| compound | space group | functional | cell volume per atom [Å³/atom] |
|---|---|---|---|
| Y2NbS5 | P-1 | r²SCAN+rVV10 | 21.1 |